Simulation summary

Within r²SCAN, NbNi in No. 166 is found to have a root-mean-square Fermi velocity of 1.60 10⁵ m/s, a plasma frequency along a of 2.18 eV, a plasma frequency along b of 2.18 eV and a plasma frequency along c of 1.79 eV.

Within r²SCAN, MnFeCo2 in No. 225 is found to have a root-mean-square Fermi velocity of 3.24 10⁵ m/s, a plasma frequency along a of 3.20 eV, a plasma frequency along b of 3.20 eV and a plasma frequency along c of 3.20 eV.

HfNbAl2 in No. 139 was studied in r²SCAN, where its root-mean-square Fermi velocity equals 6.24 10⁵ m/s, its plasma frequency along a equals 4.97 eV, its plasma frequency along b equals 4.97 eV and its plasma frequency along c equals 4.94 eV.

Hf2MoAl3 in R-3m was studied in r²SCAN, where its root-mean-square Fermi velocity equals 4.10 10⁵ m/s, its plasma frequency along a equals 3.25 eV, its plasma frequency along b equals 3.25 eV and its plasma frequency along c equals 4.75 eV.

Zr5TaNi6 in Amm2 was studied in r²SCAN, where its root-mean-square Fermi velocity equals 2.99 10⁵ m/s, its plasma frequency along a equals 2.83 eV, its plasma frequency along b equals 3.12 eV and its plasma frequency along c equals 2.58 eV.

Within r²SCAN, half-Heusler HfRuSb is found to have a root-mean-square Fermi velocity of 3.57 10⁵ m/s, a plasma frequency along a of 4.18 eV, a plasma frequency along b of 4.18 eV and a plasma frequency along c of 4.18 eV.

Within r²SCAN, Fe5Co3 in No. 229 is found to have a root-mean-square Fermi velocity of 8.61 10⁵ m/s, a plasma frequency along a of 6.13 eV, a plasma frequency along b of 6.13 eV and a plasma frequency along c of 6.13 eV.

Within r²SCAN, alpha-Co2Si is found to have a root-mean-square Fermi velocity of 2.78 10⁵ m/s.

ZrRh3Ge2 in No. 194 was studied in r²SCAN, where its root-mean-square Fermi velocity equals 5.29 10⁵ m/s.

Within r²SCAN, TiFeOs2Al2 in No. 65 is found to have a root-mean-square Fermi velocity of 3.29 10⁵ m/s, a plasma frequency along a of 1.86 eV, a plasma frequency along b of 3.60 eV and a plasma frequency along c of 3.85 eV.

ScNi in No. 221 was studied in r²SCAN, where its root-mean-square Fermi velocity equals 6.26 10⁵ m/s, its plasma frequency along a equals 6.58 eV, its plasma frequency along b equals 6.58 eV and its plasma frequency along c equals 6.58 eV.

θ-CuAl2 in No. 140 was studied in r²SCAN, where its root-mean-square Fermi velocity equals 11.60 10⁵ m/s.

HfNiCu2 in No. 59 was studied in r²SCAN, where its root-mean-square Fermi velocity equals 4.11 10⁵ m/s, its plasma frequency along a equals 5.05 eV, its plasma frequency along b equals 3.53 eV and its plasma frequency along c equals 3.43 eV.

Zr2IrAl3 in No. 194 was studied in r²SCAN, where its root-mean-square Fermi velocity equals 3.54 10⁵ m/s, its plasma frequency along a equals 2.18 eV, its plasma frequency along b equals 2.18 eV and its plasma frequency along c equals 4.40 eV.

LaIr5 in Imma was studied in r²SCAN, where its root-mean-square Fermi velocity equals 2.43 10⁵ m/s, its plasma frequency along a equals 2.65 eV, its plasma frequency along b equals 2.63 eV and its plasma frequency along c equals 2.77 eV.

ThRu2Si2 in No. 139 was studied in r²SCAN, where its root-mean-square Fermi velocity equals 5.52 10⁵ m/s, its plasma frequency along a equals 3.59 eV, its plasma frequency along b equals 3.59 eV and its plasma frequency along c equals 5.93 eV.